| Formula | Space group | System | Method | Span of ¹¹⁹Sn chemical isomer shifts among the tin sites [mm/s] | Quadrupolar splitting (QS) of tin-119 [mm/s] |
|---|---|---|---|---|---|
| tetragonal SnBaNa$_{2}$Te$_{4}$ | I$\bar{4}$2m | element: Sn | r2SCAN+rVV10 | 0.00 | 0.13 |